Computed values

1. Zr2Se3Te (space group P3m1), on the lattice of W2Se3Te: PBE+D3(BJ) density of states within about 0.2 eV of the Fermi level 0.682 states/eV per atom